Task: estimate the LDA result for a bilayer of PtSSe (Se-Pt-S from the bottom) on GaS midway between AbbA BaC and AbbA CbA stacking (sites lettered from the bottom, anions in capitals, strained to a common lattice) (remark: not checked against measurements).
Answer: total energy minus that of the AbbA BaC structure 16.06 meV per unit cell, interlayer distance between facing atomic planes 3.149 Å and Δφ (electrostatic potential in vacuum, above minus below) -786.1 mV

Q: What does optB86b-vdW give for an AbbA CbA SnSSe/GaSe bilayer, SnSSe on top with its S plane facing GaSe, then Sn, then Se (stacking written from the bottom layer up, anion sites capitalized, lattice mismatch fully accommodated by strain) (remark: not checked against measurements; sensitive to the choice of valence shells)?
A: The total energy minus that of the AbbA BaC structure is -9.28 meV per unit cell and the interlayer distance between facing atomic planes is 2.990 Å.

Q: What does r²SCAN+rVV10 give for an antiparallel bilayer of CdI2-type ZnCl2 on GaS with its upper layer shifted 7/12 of the cell's long diagonal from AbbA AcB stacking (letters from the bottom, anions uppercase, strained to a common lattice, AbbA BaC reached at 1/3) (remark: not checked against measurements)?
A: The total energy minus that of the AbbA BaC structure is 7.84 meV per unit cell, the interlayer distance between facing atomic planes is 3.209 Å and the Δφ (electrostatic potential in vacuum, above minus below) is 73.2 mV.

Q: What does HSE06-D3(BJ) on r²SCAN+rVV10 geometries give for the HfSSe-on-GaSe bilayer, AbbA AcB stacked, with the HfSSe layer ordered S-Hf-Se upward (stacking written from the bottom layer up, anion sites capitalized, lattice mismatch fully accommodated by strain) (remark: not checked against measurements; sensitive to the layer spacing, which this method didn't relax)?
A: The total energy minus that of the AbbA BaC structure is 96.09 meV per unit cell.